Computed values

[DFT-r2SCAN] amorphous InGaZnO₄, 18 O atoms (those within 4 Å of the defect) at an O vacancy holding one H (charge -1; as H on metal; the missing O was bonded to 3 In and 1 Zn; nearest metals Zn at 1.5 Å, Zn at 1.7 Å, Zn at 1.8 Å, Zn at 2.4 Å and Zn at 3.2 Å) (remark: not checked against measurements; a learned potential made the glass; metals trap two of the electrons, and in HSE06 such forms are almost never as stable as charge +1; includes a lasting rearrangement of the glass; without the cell's charged background, about 0.2 eV higher per unit of positive charge): initial-state contribution to the mean oxygen 1s binding-energy shift from the same atoms in the absence of the defect = -0.03 eV